the aqueous oxidation of the Ge-Si bond of GeH(OH)2-SiH3 (a cluster model of SiGe) by H2O2, 3 further explicit waters, etchant at 1 mol/L, multistep oxidation by ωB97M-V/C-PCM//B3LYP-D4 (remark: this method missed its lab check) → Gibbs energy of the reactant complex relative to the separated reactants (25 °C) 18.8 kJ/mol, Gibbs energy of the first intermediate relative to the separated reactants (with the bond whole, 25 °C) 81.0 kJ/mol, Gibbs energy of the second transition state relative to the separated reactants (Ge-Si breaks and H transfer, 25 °C) 86.6 kJ/mol, Gibbs energy of the second intermediate relative to the separated reactants (with the bond broken and nothing in its place, 25 °C) 16.5 kJ/mol, Gibbs energy of the third intermediate relative to the separated reactants (with the bond broken and nothing in its place, 25 °C) 26.1 kJ/mol, Gibbs energy of the fourth transition state relative to the separated reactants (Si-O breaks and 3 H transfers, 25 °C) 52.0 kJ/mol
gaseous AlCl(SH)⁺, singlet, cation of: chloro(sulfanyl)aluminium by ωB97X-D3(BJ) → zero-point energy 0.299 eV
Ta substituting for one Al atom at a depth of 4.7 Å in Al-terminated θ-CuAl₂(001) by BEEF-vdW on rescaled rev-vdW-DF2 geometries (remark: the same calculation in rev-vdW-DF2 missed its lab check on pure metals) → substitution energy (Ta taken from solid Ta, Al returned to solid Al) 0.42 eV
the reactant complex of the gas-phase reaction MoCl5 + Si(OH)(OSiH3)3 → Mo(OH)Cl4 + SiCl(OSiH3)3, doublet; second reactant: a molecular model of a lone silanol; surface modeled: silica by PBE0-D3(BJ)//ωB97X-D3(BJ) (remark: not checked against measurements) → enthalpy at 298 K relative to the separated reactants -70.4 kJ/mol